DFT results

| crystal | space group | system | theory | adsorption energy of whole N2 in RPBE [eV] |
|---|---|---|---|---|
| YNi2Zn3 | P6/mmm | (10-10) surface | RPBE | -0.21 |
| YOsAl₂ | Cmcm | (010) surface | RPBE | -0.56 |
| CaGdTl₂ | Amm2 | (001) surface | RPBE | -1.73 |
| Sc₂Co₃Ga | P6₃/mmc | (101̄2) surface | RPBE | -0.89 |
| MoMnP | P6̄2m | (112̄1) surface | RPBE | -0.32 |
| B₆O | R3̄m | (101̄1) surface | RPBE | -0.49 |
| PrIr2B2 | Fddd | (111) surface | RPBE | -0.19 |
| LaCo₂B₂ | I4/mmm | (001) surface | RPBE | -0.41 |
| CaLuTl₂ | P4/mmm | (100) surface | RPBE | -0.44 |
| B1 YSe | - | (100) surface | RPBE | -0.19 |